Calculated properties

Calculations on a C atom (in C2H6ClSi; bonded to 3 H and Si; one of 2 alike) of reacted SiMe2Cl2 (split into C2H6ClSi (on O and Ru) and Cl (on Ru)) on (2×2)-O/Ru(0001) (0.25 ML, hcp hollow) (coverage 0.99 per nm²) with PBEsol ΔSCF on r2SCAN+rVV10 geometries (remark: its lab check passed, but had no case like this; other products may be lower; the hole is probably overscreened in this small cell) yield a C 1s core-level binding energy relative to E_F (calibrated against one experimental peak) of 284.45 eV. Calculations on the reaction SiHCl* → Si* + HCl(g) (elimination from an adsorbed fragment; the group's Cl leaves with one of its own H atoms) bridging neighbouring atoms of two dimers in one row (Si and Si) on otherwise H-passivated Si(001)-2×1 surface (2.36 nm² cell) with r2SCAN+rVV10 (remark: not checked against measurements; the reference surface relaxed to a lower form) yield an activation energy barrier (E_a) of 2.46 eV and a barrier for the back reaction of the adsorbed products of 0.42 eV. Calculations on the loss of H⁻ from CHF2CHF on gas-phase electron attachment to leave neutral C2HF3 (parent molecule: 1,2,2-trifluoroethyl radical) with ωB97M-V//ωB97X-D3(BJ) (remark: not checked against measurements) yield a thermodynamic threshold energy at 0 K of 1.06 eV. With r2SCAN+rVV10, we obtain for a short-circuited SrMoO3/PbZr0.5Ti0.5O3/SrMoO3 (001) capacitor with a tetragonal P4mm film and SrO-terminated electrodes (17 cation planes thick, ending in (Zr,Ti)O2, ordered alloy, cubic perovskite SrMoO3 strained to fit the film, abrupt single-domain model, planes counted from the interface that the polarization points away from) (remark: not checked against measurements) an out-of-plane polar shift between the cation and anion sublattices at cation layer 13 of 0.29 Å, an out-of-plane polar shift between the cation and anion sublattices at cation layer 14 of 0.39 Å, an out-of-plane polar shift between the cation and anion sublattices at cation layer 15 of 0.27 Å, an out-of-plane polar shift between the cation and anion sublattices at cation layer 16 of 0.35 Å and an out-of-plane polar shift between the cation and anion sublattices at cation layer 17 of 0.17 Å. Calculations on a substitutional Re atom (Re(C)) in cubic diamond (carbon) (charge -1, no free-carrier scattering, 1e20 defects/cm³) with PBEsol (partly with r2SCAN force constants) + T-matrix and Boltzmann transport (remark: the same calculation in r2SCAN missed its lab check on dopants that give free carriers; from a small supercell, whose images affect the defect strongly) yield a phonon thermal conductivity at 300 K with the defect's mass mismatch but unchanged force constants of 494 W/m-K and a κ_L (300 K, defect IFC perturbation only) of 884 W/m-K. Calculations on the elementary step cyclo[CCHCHCHCH]* → cyclo[CCCHCHCH]* + H* on the Al/Ir-terminated IrAl(110) surface with harmonic transition-state theory on r2SCAN+rVV10//rev-vdW-DF2 (remark: the same calculation in rev-vdW-DF2 missed its lab check on barriers) yield a log10 of the forward rate constant in s⁻¹ at 200 °C of 9.9, a log10 of the forward rate constant in s⁻¹ at 300 °C of 10.5, a log10 of the forward rate constant in s⁻¹ at 400 °C of 10.9 and a log₁₀(k_−1/s⁻¹), reverse step, per site with θ = 1 for each reacting adsorbate, T = 300 °C of 4.8. Calculations on an unsupported 5-cation-layer Hf0.5Zr0.5O2 (-111) slab cleaved from the monoclinic P21/c phase (Hf and Zr in alternate planes, at +1.5% biaxial strain, bare) with r2SCAN+rVV10 (remark: not checked against measurements) yield an average bond length in cation layer 1 from the surface (averaged over both surfaces) of 2.125 Å, an average bond length in cation layer 2 from the surface (averaged over both surfaces) of 2.143 Å and an average bond length in cation layer 3 from the surface (averaged over both surfaces) of 2.142 Å. Calculations on the asymmetric 24.7° tilt grain boundary about [110], (-6 6 5)/(-7 7 1) in bcc Mo with RPBE (remark: not checked against measurements) yield an excess energy of the grain boundary per unit area of 1.86 J/m2. Calculations on gaseous CH2SH (name: sulfanylmethyl radical) with ωB97M-V//ωB97X-D3(BJ) yield an adiabatic ionization energy (AIE) of 7.51 eV and an adiabatic electron affinity of 0.54 eV. Calculations on Sc on Sn's site in rutile SnO2 [P42/mnm] with DFT-HSE06 (remark: a lower state may be missing; a further charge may be stable; not checked against measurements) yield a lowest charge state that is stable of -1 e. Calculations on an O atom (neighbours Zn at 1.95 Å (which has 4 O), In at 2.17 Å (5 O), In at 2.23 Å (6 O), In at 2.23 Å (4 O); 3.13 Å from the defect) at an O vacancy holding one H (charge 0; as H on metal; the missing O was bonded to 2 In and 1 Zn; nearest metals Zn at 1.8 Å, In at 2.1 Å, In at 2.4 Å, Zn at 2.9 Å and Ga at 3.6 Å) in non-crystalline In–Ga–Zn oxide with [In]:[Ga]:[Zn] = 2:1:2 with HSE06 on r2SCAN geometries (remark: a learned potential made the glass; this form is never the stable one in HSE06) yield a s contribution to the local spin moment in the PAW sphere of 0.006 electrons and a p-projected spin density integrated over the atomic PAW sphere of 0.060 electrons. Calculations on the metal atom (of those within 4 Å) whose 1s level changes most at an O vacancy (charge +2) in amorphous form of InGaZnO4 with LAK ΔSCF on r2SCAN geometries (remark: not checked against measurements; a learned potential made the glass; without the cell's charged background, about 0.2 eV higher per unit of positive charge; some sites include a lasting rearrangement of the glass) yield an avg. ΔBE(In 3d) (8 sites bonded to 4 O, vs. mean In BE of the defect-free film) of 0.51 eV, an avg. ΔBE(In 3d) (13 sites bonded to 5 O, vs. mean In BE of the defect-free film) of 0.36 eV, an average Zn 2p chemical shift at 32 zinc sites from the mean zinc binding energy in the defect-free film of 0.53 eV, a lowest shift in Zn 2p core-electron binding energy (ΔCEBE) among 32 zinc sites, measured from the zinc mean in the defect-free film of -0.79 eV, a highest zinc 2p binding-energy shift among the 32 sites occupied by zinc, with that element's mean in the defect-free film taken as zero of 1.29 eV and an avg. ΔBE(Zn 2p) (12 sites bonded to 3 O, vs. mean Zn BE of the defect-free film) of 0.82 eV. With optB88-vdW//rev-vdW-DF2, we obtain for RhCp(CO)2 adsorbed on Rh(211) (remark: the same calculation in rev-vdW-DF2 missed its lab check on binding energies; a bond is so stretched that an adsorbate may be little more than its pieces) a harmonic free energy of adsorption at 10 Pa and 200 °C of -3.26 eV, a harmonic free energy of adsorption at 10 Pa and 300 °C of -2.96 eV and a harmonic free energy of adsorption at 10 Pa and 400 °C of -2.66 eV. Calculations on an O atom (bonded to 2 In and 1 Ga; 3.88 Å from the defect) at an O vacancy (charge 0; the missing O was bonded to 1 In, 1 Ga and 2 Zn; nearest metals Ga at 1.6 Å, In at 1.7 Å, Zn at 2.4 Å, Zn at 2.5 Å and Zn at 3.5 Å) in amorphous In-Ga-Zn oxide (In:Ga:Zn = 4:1:1) with HSE06 on r2SCAN geometries (remark: such values missed their lab check; a learned potential made the glass) yield an oxygen-17 quadrupolar coupling C_Q of 5.21 MHz. Calculations on an O atom (neighbours Ga at 1.84 Å (which has 4 O), In at 2.02 Å (3 O), In at 2.25 Å (5 O); 4.25 Å from the defect) at interstitial H (charge 0; as a hydroxyl; nearest metals Ga at 2.4 Å, Ga at 2.6 Å, In at 2.7 Å, In at 2.8 Å and Ga at 2.8 Å) in indium gallium oxide (amorphous, 1 In per 1 Ga) with DFT-r2SCAN (remark: a learned potential made the glass; this form is never the stable one in HSE06) yield a s contribution to the local spin moment in the PAW sphere of 0.005 electrons and a p-projected spin density integrated over the atomic PAW sphere of 0.051 electrons. With RPBE//r2SCAN+rVV10, we obtain for the reaction N-Ta(NtBu)(NEt2)2* + NH3 → N-Ta(NtBu)(NH2)(NEt2)* + HNEt2 (co-reactant's ligand exchange; following N-H* + Ta(NtBu)(NEt2)3 → N-Ta(NtBu)(NEt2)2* + HNEt2; the grafted Ta is bonded to one NH of the surface) on β-Si3N4(0001) surface with 6.0 NH2/nm² and 6.0 NH/nm² (1.50 nm² cell) (remark: r2SCAN+rVV10 missed its lab check on barriers) a ΔE‡ (from the adsorbed state) of 1.04 eV, an E_TS relative to separated reactants of 1.11 eV, a barrier for the back reaction of the adsorbed products of 0.30 eV and an overall activation energy, largest rise from any state to a later one, with desorption included of 1.11 eV. With DFT (LDA), we obtain for wurtzite AlN co-doped with B (12.5% of cation sites) and La (12.5% of cation sites) (stress-free, one quasi-random Al36B6La6N48 cell) a longitudinal bulk acoustic wave velocity along the c axis, open circuit of 8.72 km/s. Calculations on the H2O/2OH defect from one additional water molecule in amorphous In-Ga-Zn-O (cation composition 1:2:1) (at a site beside a void where it rests at charge 0 as two hydroxyls, with O bonded to Ga at 1.94 Å, Zn at 2.23 Å, In at 2.29 Å, and O bonded to Ga at 2.10 Å, Ga at 2.13 Å, Zn at 2.44 Å, Fermi level at the conduction band minimum, against water vapour) with HISS (remark: a learned potential made the glass; not checked against measurements, and a related check on crystals missed; without dispersion; one site in one model) yield an E_f (q = 0) of -0.24 eV. Calculations on the NbO(OH)2-NHNbO(OH)2 + HF/H3O⁺ reaction (aq, Nb–N cleavage, cluster model of oxidized Nb nitride surface) (3 further explicit waters, etchant at 1 mol/L, its parts already together, a path on which the metal first binds the new group) with PBE0-D3(BJ)/SMD//B3LYP-D4 (remark: this method missed its lab check; the metal has fewer neighbors than in many solids, so may react far more easily than its film; the metal may hold too few waters; ωB97M-V's barriers on metals are below measured ones; forms with a further bridge, which can be much lower, were left out) yield an activation free energy at 25 °C (largest rise from the reactants or any earlier minimum) of 40.4 kJ/mol and a log10(k_Eyring/s⁻¹) per bond at 25 °C with 1 mol/L pre-associated etchant of 5.7. Calculations on Er dopant on the Al sublattice at the (10-10)-plane 180° domain wall in wurtzite AlN (the zigzag inversion boundary IDB*, charge 0, one defect per 93 Å² of wall) with r2SCAN+rVV10 yield a min. Er bond length (most stable DW site) of 2.13 Å, an Er Bader charge at the energetically favored wall site of 1.90 e, a distance from Er to its nearest bonded neighbour in the preferred domain of 2.14 Å and a q_Bader(Er) in the preferred domain of 1.89 e. Calculations on an In atom (with a share of the trapped electrons; neighbours O at 2.10, 2.27 and 2.53 Å; nearest metal Zn at 2.60 Å; 3.08 Å from the defect) at interstitial H (charge -1; as a hydroxyl; nearest metals In at 2.6 Å, In at 2.6 Å, Ga at 2.6 Å, In at 3.0 Å and In at 3.1 Å) in non-crystalline In–Ga–Zn oxide with [In]:[Ga]:[Zn] = 2:1:1 with r2SCAN ΔSCF (remark: not checked against measurements; a learned potential made the glass; it may ionize in a larger cell; metals trap two of the electrons, and in HSE06 such forms are almost never as stable as charge +1; includes a lasting rearrangement of the glass; without the cell's charged background, about 0.2 eV higher per unit of positive charge) yield an E_B(In 3d) − ⟨E_B(In 3d, defect-free film)⟩ of -0.49 eV. With DFT-r2SCAN, we obtain for one additional O atom incorporated in an amorphous WN matrix (in one cell, at the most stable site, with nearby atoms W 1.98, W 2.07, W 2.14 Å away) (remark: a learned potential made the glass) a Bader charge Q_B of oxygen of -1.11 e, an approximate partial volume of O of 3.3 Å³ and a max. displacement u_max of the host atoms (reached by W) of 1.07 Å. Calculations on SiMe3(NMe2) adsorbed on Si0.5Ge0.5(100)-(2×1), with one H on each dimer atom (coverage 0.82 per nm², intact) with RPA+rSE@PBEsol//r2SCAN+rVV10 (remark: not checked against measurements; one random arrangement of the alloy) yield an E_slab+ads − E_slab − E_ads,free of -0.46 eV. With scalar-relativistic MP2, we obtain for an isolated neutral Mn–Ge atom pair (lowest electronic state found, relative to the separate atoms) (remark: not checked against measurements) an interaction energy ΔE_int at 0.9 Å of 160.3 eV, an interaction energy ΔE_int at 1 Å of 99.42 eV, an interaction energy ΔE_int at 1.2 Å of 39.53 eV, an interaction energy ΔE_int at 1.3 Å of 25.06 eV, an interaction energy ΔE_int at 1.5 Å of 11.32 eV and an interaction energy ΔE_int at 1.6 Å of 7.492 eV.